Calculated properties

Compound & System & Theory & Remark & Thermochemical threshold at 0 K [eV] \\
\hline
gas-phase ion-pair formation e⁻ + Me2S2 → CH3SSCH2⁺ (rearranged) + H⁻ + e⁻ & parent molecule: dimethyl disulfide & ωB97M-V//ωB97X-D3(BJ) & not checked against measurements & 10.04 \\
dissociation of an isolated GeHFCl molecule into GeHCl and F⁻ upon capture of a free electron & - & PBE0-D3(BJ)//ωB97X-D3(BJ) & not checked against measurements & 0.58 \\
dissociative (e,2e) ionization of gas-phase Pt(CO)3(PH3) to PH3⁺ and neutral Pt(CO)3 & - & ωB97M-V//ωB97X-D3(BJ) & not checked against measurements & 10.49 \\
electron attachment to an isolated TaCl4(NC4H8) molecule with dissociation into neutral TaCl4 and the NC4H8⁻ anion & ligand: pyrrolidino & r²SCAN-D4//ωB97X-D3(BJ) & not checked against measurements & 2.78 \\